tetragonal Be₃Ir₃PtTc [P4mm] by DFT (r2SCAN) => largest atomic magnetic moment 0.74 μ_B, μ0M 0.00 T, magnitude of the spin polarisation of the Fermi-level density of states 0.0 %, lowest energy among non-FM spin configurations, referenced to FM -17 meV per magnetic atom
tetragonal SbYZr [I4/mmm] by DFT (r2SCAN) (remark: the magnetic order is undecided) => largest atomic magnetic moment 0.10 μ_B, μ0M 0.06 T, magnitude of the spin polarisation of the Fermi-level density of states 26 %, lowest energy among non-FM spin configurations, referenced to FM 0.0 meV per magnetic atom
orthorhombic B₄Mn₃ [Immm] by DFT (r2SCAN) => largest atomic magnetic moment 2.45 μ_B, μ0M 1.44 T, magnitude of the spin polarisation of the Fermi-level density of states 14 %, lowest energy among non-FM spin configurations, referenced to FM 34 meV per magnetic atom; vs observed: ordered moment = 0.44 μB (powder, for Mn, Mn at 4(g) site, neutron diffraction)
tetragonal Cl₄EuPb [P4/mmm] by r2SCAN+rVV10 (remark: the magnetic order is undecided) => largest atomic magnetic moment 6.89 μ_B, μ0M 0.49 T, magnitude of the spin polarisation of the Fermi-level density of states 80 %, lowest energy among non-FM spin configurations, referenced to FM 0.0 meV per magnetic atom
monoclinic NbS₆Ti [Pm] by DFT (r2SCAN) (remark: the magnetic order is undecided) => largest atomic magnetic moment 0.19 μ_B, μ0M 0.02 T, magnitude of the spin polarisation of the Fermi-level density of states 28 %, lowest energy among non-FM spin configurations, referenced to FM 0.0 meV per magnetic atom
hexagonal TiH (titanium monohydride) [P6₃/mmc] by DFT (r2SCAN) (remark: the magnetic order is undecided) => largest atomic magnetic moment 0.29 μ_B, μ0M 0.32 T, magnitude of the spin polarisation of the Fermi-level density of states 10 %, lowest energy among non-FM spin configurations, referenced to FM 2.4 meV per magnetic atom
Ca5MgSe [R3m] by DFT (r2SCAN) => largest atomic magnetic moment 0.08 μ_B, μ0M 0.02 T, magnitude of the spin polarisation of the Fermi-level density of states 15 %, lowest energy among non-FM spin configurations, referenced to FM 22 meV per magnetic atom
monoclinic Li₃O₄U [C2/m] by r2SCAN+U => largest atomic magnetic moment 0.84 μ_B, μ0M 0.00 T, lowest energy among non-FM spin configurations, referenced to FM -6 meV per magnetic atom
tetragonal Ba₂CuN₂ [I4/mmm] by r2SCAN+rVV10 => largest atomic magnetic moment 0.29 μ_B, μ0M 0.11 T, magnitude of the spin polarisation of the Fermi-level density of states 100 %, lowest energy among non-FM spin configurations, referenced to FM 4 meV per magnetic atom
CeRuGeSi [Cmcm] by DFT (r2SCAN) => largest atomic magnetic moment 0.88 μ_B, μ0M 0.00 T, magnitude of the spin polarisation of the Fermi-level density of states 0.0 %, lowest energy among non-FM spin configurations, referenced to FM -4 meV per magnetic atom
monoclinic AlCuO₄Sc [Cm] by DFT (r2SCAN) => largest atomic magnetic moment 0.71 μ_B, μ0M 0.16 T, magnitude of the spin polarisation of the Fermi-level density of states 100 %, lowest energy among non-FM spin configurations, referenced to FM 30 meV per magnetic atom
hexagonal ZnZr₈ [P6̄2m] by r2SCAN+rVV10 (remark: the magnetic order is undecided) => largest atomic magnetic moment 0.27 μ_B, μ0M 0.12 T, magnitude of the spin polarisation of the Fermi-level density of states 27 %, lowest energy among non-FM spin configurations, referenced to FM 3.3 meV per magnetic atom
cubic AlCoIr₂ [Fm3̄m] by DFT (r2SCAN) => largest atomic magnetic moment 2.14 μ_B, μ0M 0.60 T, magnitude of the spin polarisation of the Fermi-level density of states 72 %, lowest energy among non-FM spin configurations, referenced to FM 66.2 meV per magnetic atom
UCoC2 [P4/nmm] by DFT (r2SCAN) => largest atomic magnetic moment 1.01 μ_B, μ0M 0.00 T, magnitude of the spin polarisation of the Fermi-level density of states 0.0 %, lowest energy among non-FM spin configurations, referenced to FM -39 meV per magnetic atom
orthorhombic Ba₂CaLaSb₂ [Immm] by r2SCAN+rVV10 => largest atomic magnetic moment 0.21 μ_B, μ0M 0.00 T, magnitude of the spin polarisation of the Fermi-level density of states 0.0 %, lowest energy among non-FM spin configurations, referenced to FM -6.5 meV per magnetic atom
tetragonal Al₅FeSc [P4/mmm] by DFT (r2SCAN) => largest atomic magnetic moment 1.61 μ_B, μ0M 0.00 T, magnitude of the spin polarisation of the Fermi-level density of states 0.0 %, lowest energy among non-FM spin configurations, referenced to FM -115 meV per magnetic atom